compound  system  functional  remark  Cu 2p3/2 BE (vs. E_F, one-point calibration to experiment) [eV]  copper 2p3/2 core-electron binding energy shift (ΔCEBE) from the same level in the substrate [eV]  initial-state term of ΔE_B(Cu 2p3/2) relative to the substrate line [eV]  core-hole screening contribution to the Cu 2p3/2 BE shift relative to the substrate signal [eV]
bare Cu(111) surface  surface Cu atom (bonded to 9 Cu, and to P of the adsorbate; 0.1 Å above the adsorbate-free surface's top heavy atom) beside intact adsorbed PH3, coverage 1.14 per nm²  r2SCAN ΔSCF on r2SCAN+rVV10 geometries  its lab check passed, but had no case like this  933.18  0.37  0.53  -0.16